Simulation summary

rev-vdW-DF2 on r2SCAN+rVV10 geometries run on Mn adatom on freestanding h-BN (monolayer) with a four-atom pore, made by removing one N and its three neighbours, with each of the 6 rim atoms capped by a single H (remark: the same calculation in r2SCAN+rVV10 missed its lab check) finished: binding energy at the global-minimum site with respect to the free atom, positive if bound = 0.22 eV, energy at the top of the pass-through barrier, relative to the atom far from the sheet = 0.84 eV, lowest-energy-site energy with respect to an adatom on the pristine monolayer = -0.06 eV, relative energy of the pass-through transition state (zero: adatom on pristine sheet) = 1.00 eV